First-principles data

formula & system & functional & remark & E_seg(Y) relative to the slab's central layers (negative means segregation is preferred) [eV per Y] \\
\hline
freestanding HfO2 membrane with (100) faces and 6 cation layers, derived from the polar oIII polymorph (Pca2_1) & polar along c, 1×2 lateral cell, bare faces, 1 Y for Hf with 1 H at interstitial sites per 51 Å², at the outermost cation layer & one-shot HSE06 on r2SCAN+rVV10 orbitals and geometries & the same calculation in r2SCAN+rVV10 missed its lab check; the doped film is only metastable; the doped film is only metastable with the dopants in the middle & -1.739 \\
free-standing wurtzite (P6_3mc) AlN(0001) slab with 7 cation layers & 2×2 slab, 3 OH⁻ on the positive face and 3 H⁺ on the negative face, 1 Y on the Al sublattice per 33 Å² cell, in the outermost cation layer next to the OH⁻-covered face & r2SCAN on r2SCAN+rVV10 geometries & the same calculation in r2SCAN+rVV10 missed its lab check; includes a lasting rearrangement of the host & -3.806 \\